a-In-Ga-O (cation ratio In:Ga = 1:2), In atom (with a share of the trapped electrons; neighbours O at 2.16, 2.23, 2.31, 2.31 and 2.51 Å; nearest metal Ga at 2.61 Å; 3.75 Å from the defect) at interstitial H (charge -1; as a hydroxyl; nearest metals Ga at 2.3 Å, In at 2.5 Å, In at 2.5 Å, In at 2.8 Å and Ga at 3.1 Å); DFT-r2SCAN (remark: such values missed their lab check, which had only other elements; a learned potential made the glass; metals trap two of the electrons, and in HSE06 such forms are almost never as stable as charge +1; includes a lasting rearrangement of the glass); ¹¹⁵In quadrupole coupling C_Q (eQV_zz/h) -255 MHz; η_Q 0.85
amorphous mixed oxide of indium, gallium and zinc in the atomic proportions 10:1:1, In atom (with a share of the trapped electrons; neighbours O at 2.05, 2.23, 2.28, 2.41 and 2.53 Å; nearest metal In at 2.75 Å; 2.81 Å from the defect) at an O vacancy holding one H (charge -1; as H on metal; the missing O was bonded to 4 In; nearest metals In at 2.0 Å, In at 2.4 Å, Zn at 2.6 Å, In at 2.8 Å and In at 2.8 Å); LAK on r2SCAN geometries (remark: such values missed their lab check, which had only other elements; a learned potential made the glass; it may ionize in a larger cell; metals trap two of the electrons, and in HSE06 such forms are almost never as stable as charge +1; includes a lasting rearrangement of the glass); ¹¹⁵In quadrupole coupling C_Q (eQV_zz/h) -435 MHz; η_Q 0.20
amorphous mixed oxide of indium, gallium and zinc in the atomic proportions 3:2:1, In atom (bonded to 6 O; 3.61 Å from the defect) at an O vacancy holding one H (charge -1; as H on metal; the missing O was bonded to 1 In, 1 Ga and 1 Zn; nearest metals In at 1.9 Å, Ga at 2.0 Å, Zn at 2.4 Å, In at 2.5 Å and Ga at 3.0 Å); LAK on r2SCAN geometries (remark: such values missed their lab check, which had only other elements; a learned potential made the glass; it may ionize in a larger cell; metals trap two of the electrons, and in HSE06 such forms are almost never as stable as charge +1; includes a lasting rearrangement of the glass); ¹¹⁵In quadrupole coupling C_Q (eQV_zz/h) 158 MHz
amorphous In-Ga oxide (In:Ga = 1:1), In atom (bonded to 5 O; 3.06 Å from the defect) at an O vacancy holding two H (charge +2; as one H on metal and a hydroxyl; the missing O was bonded to 3 In and 1 Ga; nearest metals In at 2.0 Å, In at 2.2 Å, Ga at 2.4 Å, In at 2.8 Å and In at 3.8 Å); HSE06 on r2SCAN geometries (remark: such values missed their lab check, which had only other elements; a learned potential made the glass); ¹¹⁵In quadrupole coupling C_Q (eQV_zz/h) 179 MHz
a-In-Zn-O (cation ratio In:Zn = 2:1), In atom (bonded to 5 O at 2.07 to 2.23 Å), pristine, quenched model 7; r2SCAN with semicore states (remark: such values missed their lab check, which had only other elements; a learned potential made the glass; the sign means little, as η is near 1); ¹¹⁵In quadrupole coupling C_Q (eQV_zz/h) 265 MHz
a-In-Ga-O (cation ratio In:Ga = 2:1), In atom (bonded to 4 O; 3.41 Å from the defect) at interstitial H (charge -1; as H on metal; nearest metals In at 1.7 Å, Ga at 2.6 Å, In at 2.8 Å, In at 3.0 Å and In at 3.4 Å); LAK on r2SCAN geometries (remark: such values missed their lab check, which had only other elements; a learned potential made the glass; usually not the lowest form at this charge; includes a lasting rearrangement of the glass); ¹¹⁵In quadrupole coupling C_Q (eQV_zz/h) -187 MHz
a-In-Zn-O (cation ratio In:Zn = 5:1), In atom (bonded to 5 O; to 6 O without the defect; 2.26 Å from the defect) at an O vacancy with one H 2.8 Å away (charge -1; as H on metal; the missing O was bonded to 3 In; the metals nearest to the vacant site are In at 1.5 Å, In at 1.9 Å, In at 2.3 Å, In at 2.8 Å and In at 3.4 Å); HSE06 on r2SCAN geometries (remark: such values missed their lab check, which had only other elements; a learned potential made the glass; metals trap two of the electrons, and in HSE06 such forms are almost never as stable as charge +1); ¹¹⁵In quadrupole coupling C_Q (eQV_zz/h) -145 MHz
a-In-Ga-O (cation ratio In:Ga = 3:1), In atom (with a share of the trapped electrons; neighbours O at 2.08, 2.11, 2.13 and 2.28 Å; nearest metal In at 2.94 Å; 1.83 Å from the defect) at an O vacancy (charge 0; the missing O was bonded to 3 In; nearest metals In at 1.6 Å, In at 1.8 Å, In at 2.3 Å, Ga at 3.6 Å and In at 3.8 Å); DFT-r2SCAN (remark: such values missed their lab check, which had only other elements; a learned potential made the glass; the sign means little, as η is near 1); ¹¹⁵In quadrupole coupling C_Q (eQV_zz/h) -116 MHz; η_Q 0.93
glassy In2O3, In atom (bonded to 5 O; to 6 O without the defect; 2.81 Å from the defect) at an O vacancy (charge 0; the missing O was bonded to 4 In; nearest metals In at 2.0 Å, In at 2.1 Å, In at 2.3 Å, In at 2.8 Å and In at 3.4 Å); DFT-r2SCAN (remark: such values missed their lab check, which had only other elements; a learned potential made the glass; the structure isn't a minimum in HSE06; it may ionize in a larger cell; the sign means little, as η is near 1); ¹¹⁵In quadrupole coupling C_Q (eQV_zz/h) 52 MHz; η_Q 0.90
amorphous mixed oxide of indium, gallium and zinc in the atomic proportions 2:1:3, In atom (bonded to 5 O; 2.83 Å from the defect) at interstitial H (charge -1; as a hydroxyl; nearest metals Zn at 2.4 Å, Zn at 2.5 Å, Ga at 2.5 Å, In at 2.8 Å and Ga at 3.0 Å); DFT-r2SCAN (remark: such values missed their lab check, which had only other elements; a learned potential made the glass; metals trap two of the electrons, and in HSE06 such forms are almost never as stable as charge +1; includes a lasting rearrangement of the glass); ¹¹⁵In quadrupole coupling C_Q (eQV_zz/h) 329 MHz; η_Q 0.35
amorphous In-Ga-Zn oxide (In:Ga:Zn = 1:2:1), In atom (neighbours O at 2.14, 2.15, 2.19 and 2.25 Å; H at 1.76 Å; nearest metal Ga at 3.22 Å; 1.76 Å from the defect) at an O vacancy holding one H (charge -1; as H on metal; the missing O was bonded to 1 In, 1 Ga and 1 Zn; nearest metals Zn at 1.7 Å, Ga at 1.9 Å, In at 2.6 Å, Ga at 3.0 Å and Ga at 3.4 Å); HSE06 on r2SCAN geometries (remark: such values missed their lab check, which had only other elements; a learned potential made the glass; it may ionize in a larger cell; metals trap two of the electrons, and in HSE06 such forms are almost never as stable as charge +1); ¹¹⁵In quadrupole coupling C_Q (eQV_zz/h) -347 MHz; η_Q 0.48
amorphous mixed oxide of indium, gallium and zinc in the atomic proportions 3:1:1, In atom (bonded to 5 O at 2.00 to 2.23 Å), pristine, quenched model 6; LAK on r2SCAN geometries (remark: such values missed their lab check, which had only other elements; a learned potential made the glass); ¹¹⁵In quadrupole coupling C_Q (eQV_zz/h) -276 MHz
amorphous In-Zn oxide (In:Zn = 1:1), In atom (bonded to 5 O; to 6 O without the defect; 2.46 Å from the defect) at an O vacancy (charge 0; the missing O was bonded to 4 In; nearest metals In at 1.4 Å, In at 2.0 Å, In at 2.4 Å, In at 2.5 Å and Zn at 3.3 Å); LAK on r2SCAN geometries (remark: such values missed their lab check, which had only other elements; a learned potential made the glass); ¹¹⁵In quadrupole coupling C_Q (eQV_zz/h) 284 MHz
amorphous mixed oxide of indium, gallium and zinc in the atomic proportions 4:1:1, In atom (bonded to 5 O; 1.79 Å from the defect) at an O vacancy with one H 3.5 Å away (charge -1; as H on metal; the missing O was bonded to 2 In and 1 Ga; the metals nearest to the vacant site are In at 1.7 Å, In at 1.8 Å, In at 2.1 Å, In at 3.0 Å and In at 3.6 Å); DFT-r2SCAN (remark: such values missed their lab check, which had only other elements; a learned potential made the glass; it may ionize in a larger cell; metals trap two of the electrons, and in HSE06 such forms are almost never as stable as charge +1); ¹¹⁵In quadrupole coupling C_Q (eQV_zz/h) 122 MHz; η_Q 0.78
amorphous mixed oxide of indium, gallium and zinc in the atomic proportions 5:1:6, In atom (bonded to 6 O; 2.59 Å from the defect) at an O vacancy holding two H (charge +2; as one H on metal and a hydroxyl; the missing O was bonded to 2 In and 1 Ga; nearest metals Ga at 1.8 Å, In at 2.3 Å, In at 2.4 Å, Zn at 3.4 Å and Zn at 3.7 Å); HSE06 on r2SCAN geometries (remark: such values missed their lab check, which had only other elements; a learned potential made the glass); ¹¹⁵In quadrupole coupling C_Q (eQV_zz/h) -181 MHz
amorphous mixed oxide of indium, gallium and zinc in the atomic proportions 1:4:1, In atom (bonded to 6 O; 3.63 Å from the defect) at an O vacancy (charge 0; the missing O was bonded to 3 In and 1 Ga; nearest metals Ga at 1.6 Å, In at 1.8 Å, In at 2.6 Å, In at 2.7 Å and Ga at 3.2 Å); LAK on r2SCAN geometries (remark: such values missed their lab check, which had only other elements; a learned potential made the glass); ¹¹⁵In quadrupole coupling C_Q (eQV_zz/h) -181 MHz
amorphous mixed oxide of indium, gallium and zinc in the atomic proportions 5:1:3, In atom (bonded to 5 O and 1 H; to 6 O without the defect; 2.19 Å from the defect) at an O vacancy holding one H (charge +1; as H on metal; the missing O was bonded to 4 In; nearest metals In at 2.0 Å, In at 2.0 Å, In at 2.3 Å, In at 3.6 Å and In at 3.6 Å); HSE06 on r2SCAN geometries (remark: such values missed their lab check, which had only other elements; a learned potential made the glass); ¹¹⁵In quadrupole coupling C_Q (eQV_zz/h) 358 MHz
amorphous mixed oxide of indium, gallium and zinc in the atomic proportions 2:3:1, In atom (bonded to 5 O; to 6 O without the defect; 3.02 Å from the defect) at interstitial H (charge -1; as a hydroxyl; nearest metals Zn at 2.3 Å, Zn at 2.4 Å, In at 2.6 Å, Ga at 2.6 Å and Ga at 2.7 Å); HSE06 on r2SCAN geometries (remark: such values missed their lab check, which had only other elements; a learned potential made the glass; metals trap two of the electrons, and in HSE06 such forms are almost never as stable as charge +1; includes a lasting rearrangement of the glass); ¹¹⁵In quadrupole coupling C_Q (eQV_zz/h) 216 MHz
a-In-Zn-O (cation ratio In:Zn = 1:5), In atom (with a share of the trapped electrons; neighbours O at 2.15, 2.20, 2.22 and 2.28 Å; nearest metal Zn at 2.74 Å; 2.74 Å from the defect) at an O vacancy holding one H (charge -1; as H on metal; the missing O was bonded to 1 In and 3 Zn; nearest metals Zn at 1.8 Å, Zn at 2.0 Å, Zn at 2.2 Å, In at 2.7 Å and Zn at 3.0 Å); HSE06 on r2SCAN geometries (remark: such values missed their lab check, which had only other elements; a learned potential made the glass; it may ionize in a larger cell; metals trap two of the electrons, and in HSE06 such forms are almost never as stable as charge +1; includes a lasting rearrangement of the glass); ¹¹⁵In quadrupole coupling C_Q (eQV_zz/h) 137 MHz; η_Q 0.74